Calculations on infinite-layer SrCuO2 (+1.6% biaxial strain parallel to (001), zero out-of-plane strain) with HSE06 hybrid DFT yield a density of states within about 0.2 eV of the Fermi energy of 0.145 states/eV per atom, a strain energy of 7.715 meV per atom and a mean in-plane stress (negative in compression) of 5.624 GPa.